Crystal  Method  Remark  GB energy [J/m²]
Σ37 (750)[001] symmetric tilt grain boundary in fcc Rh  RPBE  the same calculation in r2SCAN missed its lab check  1.344